With PBEsol on HSE06 geometries, we obtain for Cl on C's site in 4H-SiC [P63mc] (4H polytype, charge +2, spin 1/2, on the hexagonal site of C, about Cs symmetry, nucleus: C with 4 Si at 1.83 to 1.91 Å, 1.83 Å from the atom with the most spin) an isotropic ¹³C hyperfine coupling constant of 24.1 MHz, a ¹³C anisotropic hyperfine parameter b (A∥ = a + 2b) of 1.36 MHz and an integrated spin magnetization in the atom's Voronoi volume of 0.027 electrons.